Calculated properties

[HSE06 on r2SCAN geometries] amorphous InGaZnO4 (cooled at 270 K/ps), Zn atom (bonded to 4 O and 1 H; to 4 O without the defect; 1.84 Å from the defect) at an O vacancy holding one H (charge +1; as H on metal; the missing O was bonded to 1 In, 1 Ga and 2 Zn; nearest metals Ga at 1.9 Å, Zn at 2.0 Å, In at 2.1 Å, Zn at 2.6 Å and Ga at 3.5 Å) (remark: such values missed their lab check; a learned potential made the glass): ⁶⁷Zn NQCC (C_Q) = -13.9 MHz